Calculated properties

At the DFT (r2SCAN) level, an In atom (bonded to 5 O; 2.96 Å from the defect) at an O vacancy (charge 0; the missing O was bonded to 3 In and 1 Zn; nearest metals In at 2.0 Å, In at 2.1 Å, In at 2.5 Å, Zn at 2.8 Å and In at 3.0 Å) in indium zinc oxide (amorphous, 2 In per 1 Zn) (remark: not checked against measurements; a learned potential made the glass; it may ionize in a larger cell; with the core hole its sign may differ) shows an initial-state In 1s binding-energy shift (relative to its element's mean in the defect-free film) of 0.34 eV and an initial-state In 1s binding-energy shift (relative to the same atom without the defect) of -0.04 eV.